{"formula": "a-In-Ga-Zn-O (In:Ga:Zn = 2:1:2) containing an H_i defect", "case": "charge state -1, H forms a hydroxyl on an O with two In neighbours (2.12, 2.20 Å) and one Zn (2.27 Å), nearest other O 1.73 Å from H", "xc": "r²SCAN", "remark": "a learned potential made the glass; this method's wavenumbers just missed their lab check", "harmonic O-H stretching frequency [cm^-1]": 3254, "d(O–H) [angstrom]": 0.987, "Bader charge of H [e]": 0.62}
{"formula": "clean (0001) facet of Ru", "case": "reaction Ru(dmbd)(CO)3 → Ru(dmbd)(CO)2* + CO* (Ru(dmbd)(CO)3 = tricarbonyl(2,3-dimethylbutadiene)ruthenium), 1.01 nm² supercell", "xc": "rev-vdW-DF2//r²SCAN+rVV10", "remark": "not checked against measurements", "ΔE, separated reactants → adsorbed products, annealed surface [eV]": -3.95}
{"formula": "clean Mo(110) single-crystal surface", "case": "ordered monolayer of the thiol C6H5F9S (R-SH → RS* + ½ H2, R = 1H,1H,2H,2H-perfluorohexyl)", "xc": "BEEF-vdW on rev-vdW-DF2 geometries", "remark": "not checked against measurements; a small difference, which magnifies errors", "differential reaction energy per molecule from 2.38 to 2.86 molecules/nm² (negative = favorable) [eV]": -3.0, "differential reaction energy per molecule from 2.86 to 3.58 molecules/nm² (negative = favorable) [eV]": -2.4}
{"formula": "isolated system of one neutral nitrogen atom and one neutral tellurium atom", "case": "sign convention: + for a positive Te end, state: lowest found", "xc": "scalar-relativistic r²SCAN", "permanent dipole moment (PDM) at R = 1 Å [D]": -1.17, "permanent dipole moment (PDM) at R = 1.1 Å [D]": 0.88, "permanent dipole moment (PDM) at R = 1.2 Å [D]": 1.63, "permanent dipole moment (PDM) at R = 1.3 Å [D]": 2.12, "permanent dipole moment (PDM) at R = 1.4 Å [D]": 2.44, "permanent dipole moment (PDM) at R = 1.5 Å [D]": 2.63}
{"formula": "atomic F adsorbed on Ir(111) precovered with 7.8 F per nm²", "case": "1.03 nm² cell", "xc": "rev-vdW-DF2", "remark": "this method missed its lab check on clean surfaces", "energy of adsorption (negative = exothermic) [eV]": -3.51, "ΔE_ads relative to the clean surface (positive = weaker adsorption) [eV]": 0.13}
{"formula": "gaseous IrS⁺", "case": "quintet, cation of: iridium monosulfide", "xc": "B2GP-PLYP-D3(BJ)//ωB97X-D3(BJ)", "remark": "the triplet is spin-contaminated, so the true gap may differ much", "electronic energy of the S = 1 state relative to the S = 2 state [eV]": 0.49}
{"formula": "amorphous InGaZnO4", "case": "O atom (bonded to 1 Ga and 3 Zn; 3.83 Å from the defect) at interstitial H (charge -1; as a hydroxyl; nearest metals Ga at 2.5 Å, Ga at 2.5 Å, Ga at 2.8 Å, Ga at 2.9 Å and In at 3.0 Å)", "xc": "HSE06 on r²SCAN geometries", "remark": "such values missed their lab check; a learned potential made the glass; metals trap two of the electrons, and in HSE06 such forms are almost never as stable as charge +1; includes a lasting rearrangement of the glass; the sign means little, as η is near 1", "¹⁷O NMR quadrupolar coupling parameter C_Q [MHz]": -2.87}
{"formula": "a-In–Ga–Zn–O with cation ratio In:Ga:Zn = 3:1:2", "case": "O atom (bonded to 1 In, 1 Ga and 1 Zn at 1.84 to 2.06 Å), melt-quench model no. 5, without defects", "xc": "LAK on r²SCAN geometries", "remark": "such values missed their lab check; a learned potential made the glass", "¹⁷O NMR quadrupolar coupling parameter C_Q [MHz]": 5.22}
{"formula": "α-cristobalite SiO2(101) with 4.9 single silanols per nm²", "case": "Ta atom (in Cl4Ta; bonded to 4 Cl, and to 2 O of the surface) of the adsorbed product of the step O-H* + TaCl5 → O-TaCl4* + HCl, coverage 0.61 per nm²", "xc": "r²SCAN ΔSCF on r²SCAN+rVV10 geometries", "remark": "not checked against measurements; the product may have lower forms; less sure for a transition metal in a compound", "ΔBE(Ta 4f7/2) vs. gas-phase TaCl5 (reference Ta bonded to 5 Cl) [eV]": -0.75, "initial-state Ta 4f7/2 chemical shift referenced to Ta bonded to 5 Cl atoms in the free TaCl5 molecule [eV]": -0.06, "final-state relaxation contribution to the Ta 4f7/2 chemical shift from tantalum bonded to 5 chlorine atoms in the free TaCl5 molecule [eV]": -0.69}
{"formula": "an adatom of Ti on free-standing monolayer 2H-MoTe2", "xc": "HSE06", "remark": "the same atoms are lower as another defect; such values missed their lab check", "(0/-1) thermodynamic transition level above the valence band edge [eV]": 1.43, "(0/-1) thermodynamic transition level below the conduction band edge [eV]": 0.14, "(0/-1) transition level referenced to vacuum [eV]": -3.79}
{"formula": "H-covered Si(001)-2×1, strained by +3.0% in its plane", "case": "reaction C (second layer) + Si (top layer) → C (top layer) + Si (second layer) (direct exchange between the top two layers; the two bonded atoms swap places directly, with no adatom or vacancy to help), 2.51 nm² cell", "xc": "RPBE//r²SCAN+rVV10", "remark": "not checked against measurements", "Δ_rE [eV]": -0.67}
{"formula": "diamond cubic Si", "case": "Mg_{Si} defect, 1×10²⁰ cm⁻³ of defects in the -2 charge state, neglecting phonon-carrier scattering", "xc": "HSE06 (partly with r²SCAN force constants) + T-matrix and Boltzmann transport", "remark": "the same calculation in r2SCAN missed its lab check on dopants that give free carriers", "average phonon-defect scattering rate at 1 THz due to the mass difference only [ns⁻¹]": 0.00047, "average phonon-defect scattering rate at 1.5 THz due to the mass difference only [ns⁻¹]": 0.0025, "average phonon-defect scattering rate at 2 THz due to the mass difference only [ns⁻¹]": 0.0086, "average phonon-defect scattering rate at 3 THz due to the mass difference only [ns⁻¹]": 0.066, "average phonon-defect scattering rate at 4 THz due to the mass difference only [ns⁻¹]": 0.45, "average phonon-defect scattering rate at 6 THz due to the mass difference only [ns⁻¹]": 1.1}
{"formula": "gas-phase OF2 fragmenting into OF and atomic fluorine", "xc": "r²SCAN-D4//ωB97X-D3(BJ)", "remark": "not checked against measurements", "0 K bond dissociation energy [eV]": 1.70}
{"formula": "ferroelectric LiNbO3", "sg": "R3c", "case": "Zn_{i} defect", "xc": "DD-RSH-CAM", "remark": "a lower state may be missing; the guest may have taken a host atom's site; this method missed its lab check", "(+2/+1) thermodynamic transition level above the valence band edge [eV]": 5.25, "(+2/+1) thermodynamic transition level below the conduction band edge [eV]": 1.04}
{"formula": "gas-phase reaction SiI3N(CH3)2 → SiI2N(CH3)2 + I", "xc": "rev-vdW-DF2//PBE0-D3(BJ)", "ΔH_rxn at 298 K [kJ/mol]": 261.9}
{"formula": "H_i defect in an MIM stack, Mo(110)/a-Al2O3/Mo(110)", "case": "1.3 Å from the outermost atomic plane of the electrode at interface 1, 8.9×10¹³ cm⁻²", "xc": "LAK", "remark": "one site in one model; only its sign was checked against measurements", "ΔΦ_e, positive for increasing effective work function [eV]": 0.01}
{"formula": "clean C54-TiSi2(001) slab", "case": "surface Ti atom (bonded to H and 8 Si; level with the adsorbate-free surface's top heavy atom) beside intact adsorbed trisilylamine, adsorption density 0.64 nm⁻²", "xc": "r²SCAN ΔSCF on r²SCAN+rVV10 geometries", "remark": "its lab check passed, but had no case like this; the thin slab distorts; the surface is metastable, as it has a lower form; its calibration, in a metal, may not carry over; at best metastable, as a reacted form is lower; a bond of the surface opens", "E_B(Ti 2p3/2) (E_F = 0, calibrated to one experimental line) [eV]": 453.68}
{"formula": "rock-salt MgO with 4 Be for Mg in 16 formula units", "case": "one quasi-random cell, (111) film clamped to the lattice of TiN, space group P1", "xc": "GGA-PBEsol", "remark": "not checked against measurements; for one orientation of the dopants", "frequency of the lowest optical mode at Γ in the 32-atom cell without LO-TO splitting [cm^-1]": 166, "highest zone-centre optical phonon frequency in the 32-atom cell without LO-TO splitting [cm^-1]": 946}
{"formula": "gas-phase dissociative electron attachment e⁻ + Mo(iPrCp)2H2 → Mo(iPrCp)2H + H⁻", "xc": "ωB97M-V//ωB97X-D3(BJ)", "remark": "not checked against measurements", "0 K thermochemical limit for the reaction [eV]": 2.01}
{"formula": "SnS-structured monolayer SnTe", "case": "under +4% biaxial strain, relaxed from a polar initial structure", "xc": "r²SCAN+rVV10", "remark": "not checked against measurements", "σ_2D along the armchair direction (tensile > 0) [N/m]": 1.10, "2D normal stress along the zigzag axis (tension positive, compression negative) [N/m]": 1.89}
{"formula": "diamond-cubic Ge", "sg": "Fd-3m", "case": "(P_{Ge}–P_{Ge}) defect complex, at the measured lattice, charge 0, atom: Ge with 1 P at 2.33 Å and 3 Ge at 2.42 to 2.47 Å, 2.3 Å from the defect", "xc": "r²SCAN", "QTAIM atomic charge of Ge in the ground state [e]": 0.18, "shift in the QTAIM atomic charge of Ge from its value in the defect-free crystal [e]": 0.18}
{"formula": "MgNi2P", "sg": "Pnma", "case": "r2SCAN-optimized geometry, lattice parameters a > b > c", "xc": "r²SCAN + Boltzmann transport with a constant mean free path", "remark": "not checked against measurements", "transverse ordinary magnetoresistance Δρ/ρ_0 (three-axis mean, B × mean free path = 100 T·nm) [%]": 4.2, "transverse ordinary magnetoresistance Δρ/ρ_0 (three-axis mean, B × mean free path = 1000 T·nm) [%]": 87, "orbital contribution to the longitudinal magnetoresistance at Bλ = 100 T nm, averaged over x, y and z [%]": 1.7, "orbital contribution to the longitudinal magnetoresistance at Bλ = 1000 T nm, averaged over x, y and z [%]": 26}
{"formula": "added K atom in a-MgAl2O4", "case": "+1 charge state, average over supercells", "xc": "PBEsol on r²SCAN geometries", "remark": "not checked against measurements; a learned potential made the glass; a lower path may be missing", "effective migration barrier over 10 Å, measured from the lowest site [eV]": 3.33}
{"formula": "gas-phase ligand exchange Ru(CH3)Cp(CO)2 + Si2H6 → RuHCp(CO)2 + CH3SiH2SiH3", "xc": "ωB97M-V//ωB97X-D3(BJ)", "Eckart κ(T) for the highest transition state at T = 100 °C": 1, "Eckart κ(T) for the highest transition state at T = 200 °C": 1, "Eckart κ(T) for the highest transition state at T = 300 °C": 1, "Eckart κ(T) for the highest transition state at T = 400 °C": 1}
{"formula": "pristine (100) face of TiN", "case": "ordered monolayer of the amine C18H39N (R-NH2 → RNH2*, R = octadecyl), packing density 3.2 molecules/nm², 2 per supercell", "xc": "rev-vdW-DF2", "remark": "not checked against measurements", "SAM formation energy per molecule vs the unfunctionalized surface and gas-phase precursor (negative if exothermic) [eV]": -2.35, "reaction energy per unit area relative to the uncoated surface and gas-phase molecules (negative = favorable) [eV/nm²]": -7.5, "work function of the surface without the monolayer [eV]": 3.19}
{"formula": "aqueous reaction H8F2O5Si5 (SMILES F[Si]1(F)O[SiH2]O[SiH2]O[SiH2]O[SiH2]O1) + H2O → SiF2(OH)(OSiH2OSiH2OSiH2OSiH2OH)", "case": "1 M in pure H2O, no dissociation, no explicit solvent waters", "xc": "ωB97M-V/C-PCM//B3LYP-D4", "remark": "checked against only a few measurements", "Δ_rG(25 °C) [kJ/mol]": 23.0}
{"formula": "gas-phase reaction MoCl3(OH)2 → MoCl2(OH)2 + Cl", "xc": "ωB97M(2)//PBE0-D3(BJ)", "bond dissociation enthalpy (BDE) at 298 K [kJ/mol]": 247.9}
{"formula": "gas-phase dissociative electron attachment e⁻ + ZrCpCl2 → ZrCpCl + Cl⁻", "xc": "CCSD(T)//ωB97X-D3(BJ)", "remark": "not checked against measurements", "0 K thermochemical limit for the reaction [eV]": 1.62}
{"formula": "monoclinic HfO2", "sg": "P21/c", "case": "(F_{O}–N_{i}) defect complex, charge +1, spin 1/2, on the O site with 3 Hf at a mean 2.08 Å, about C1 symmetry, nucleus: Hf with 6 O at 2.11 to 2.21 Å, 1 N at 2.20 Å and 1 F at 2.26 Å, 2.2 Å from the atom with the most spin", "xc": "r²SCAN on HSE06 geometries", "remark": "this charge is never the stable one; the isotropic part lacks core polarization", "isotropic hyperfine coupling constant of ¹⁷⁷Hf [MHz]": -14.2, "¹⁷⁷Hf dipolar HFC A_dip (A∥ = A_iso + 2A_dip) [MHz]": 0.58}
{"formula": "gas-phase dissociative electron attachment e⁻ + SiH3(dmp) → SiH3⁻ + dmp", "case": "dmp: 3-dimethylaminopropyl", "xc": "B2GP-PLYP-D3(BJ)//ωB97X-D3(BJ)", "remark": "not checked against measurements", "0 K thermochemical limit for the reaction [eV]": 2.36}
{"formula": "a free-standing (011) film of 3 cation layers cut from non-polar orthorhombic (Pbcn) ZrO2", "case": "indexed on a 5.0 × 5.6 × 5.2 Å cell, bare", "xc": "r²SCAN on r²SCAN+rVV10 geometries", "remark": "not checked against measurements; the Pbcn crystal isn't quite a minimum; the film left that phase as it relaxed, and what it became depends on the search", "slab energy in excess of the bulk crystal divided by the total area of both surfaces [J/m2]": 1.422, "energy above the bulk monoclinic (P21/c) polymorph [meV per cation]": 1263.1, "abs. face-to-face vacuum-level offset [eV]": 0.00}
{"formula": "a-In–Ga–Zn–O with cation ratio In:Ga:Zn = 1:2:1", "case": "O atom (bonded to 1 In, 2 Ga and 1 Zn; 3.08 Å from the defect) at an O vacancy (charge 0; the missing O was bonded to 2 Ga and 1 Zn; nearest metals Ga at 1.5 Å, Ga at 1.6 Å, Zn at 2.1 Å, Zn at 3.4 Å and Ga at 3.5 Å)", "xc": "r²SCAN", "remark": "such values missed their lab check; a learned potential made the glass", "¹⁷O NMR quadrupolar coupling parameter C_Q [MHz]": 1.51, "quadrupole asymmetry parameter η": 0.49}